compound; symmetry; method; remark; result
InMgSr4; #123; r2SCAN meta-GGA; metallic, and in good metals electrons carry most of the heat; "B/G 1.46; vl 3.31 km/s; shear sound velocity 1.98 km/s; vm 2.19 km/s; T_Debye 188 K; minimum lattice thermal conductivity κ_min 0.33 W m-1 K-1"
PtIrRh; #107; r2SCAN meta-GGA; -; "Fermi-level DOS including spin-orbit effects 1.32 per eV per atom; E_coh (SOC) 5.59 eV per atom"
Ga2PdCa5; #140; r2SCAN meta-GGA; -; "N_3d(EF) of Ca in states/(eV·Ca atom) 0.48; N_4d(EF) of Pd in states/(eV·Pd atom) 0.10; N_4s(EF) of Ga in states/(eV·Ga atom) 0.035; N_4p(EF) of Ga in states/(eV·Ga atom) 0.85"
ZnPb2O2Cl2; #12; r2SCAN with spin–orbit coupling; -; "spin-orbit-induced spin splitting in the valence band 0.00 meV; valence-band linear Rashba/Dresselhaus spin-splitting coefficient 0.00 eV Å; magnitude of the conduction-band spin splitting 0.00 meV; conduction-band spin-splitting constant α 0.00 eV Å"